Simulation summary

Task: estimate the HSE06 result for ordered In0.875Al0.125Sb (F-43m).
Answer: theoretical band gap with SOC 0.34 eV

Task: estimate the r2SCAN result for BaPt2As2 (C2/m).
Answer: theoretical band gap with SOC 0.00 eV

Task: estimate the r2SCAN result for Yb4Si2O7S3 (I4_1/amd).
Answer: theoretical band gap with SOC 0.00 eV

Q: What does r2SCAN give for SrMg2Ir2 (I4/mmm)?
A: The theoretical band gap with SOC is 0.00 eV.

Task: estimate the r2SCAN result for Ce2TaMoN6 (P2_1/c).
Answer: theoretical band gap with SOC 0.00 eV

Q: What does HSE06 give for K4NdDy3Te8 (R-3m) (remark: 4f levels left out)?
A: The theoretical band gap with SOC is 1.58 eV.

Q: What does r2SCAN give for MnAu5Zn (P4/mmm)?
A: The theoretical band gap with SOC is 0.00 eV.

Task: estimate the r2SCAN result for Fe2Pd3Au3 (Pmmm).
Answer: theoretical band gap with SOC 0.00 eV

Q: What does r2SCAN give for Ag5Ga2Sn (Immm)?
A: The theoretical band gap with SOC is 0.00 eV.

Q: What does HSE06 give for ordered Cs0.375Rb0.5Na0.125Cl (R-3m)?
A: The theoretical band gap with SOC is 6.00 eV.

Task: estimate the r2SCAN result for Co5Pt6Cu (Cmmm).
Answer: theoretical band gap with SOC 0.00 eV

Q: What does r2SCAN give for Y2Ir2In (C2/c)?
A: The theoretical band gap with SOC is 0.00 eV.

Q: What does r2SCAN+rVV10 give for ordered SnTe0.75Se0.25 (Cmmm)?
A: The theoretical band gap with SOC is 0.00 eV.

Q: What does r2SCAN give for Cu4Au4In (I4/m)?
A: The theoretical band gap with SOC is 0.00 eV.

Q: What does r2SCAN+rVV10 give for RbPaPo3 (P6_3/mmc)?
A: The theoretical band gap with SOC is 0.22 eV.

Task: estimate the HSE06 result for Gd3Al4CmO12 (Pm).
Answer: theoretical band gap with SOC 5.60 eV

Task: estimate the r2SCAN+rVV10 result for Cu2GeTe3 (copper germanium telluride) (P1).
Answer: theoretical band gap with SOC 0.00 eV

Q: What does r2SCAN give for CaPdPtIn (F-43m)?
A: The theoretical band gap with SOC is 0.00 eV.

Task: estimate the r2SCAN result for KAu3Si2 (C2/m).
Answer: theoretical band gap with SOC 0.00 eV

Task: estimate the r2SCAN result for Y2Au5Si3 (Cmc2_1).
Answer: theoretical band gap with SOC 0.00 eV

Q: What does HSE06 give for SnSiP3 (Pnma)?
A: The theoretical band gap with SOC is 0.00 eV.

Q: What does r2SCAN give for CaPd4InSn2 (R-3m)?
A: The theoretical band gap with SOC is 0.00 eV.

Q: What does HSE06 give for ordered La2BiSb0.5As0.5 (P2/m)?
A: The theoretical band gap with SOC is 0.00 eV.

Task: estimate the HSE06 result for AuSn3As (C2/m).
Answer: theoretical band gap with SOC 0.00 eV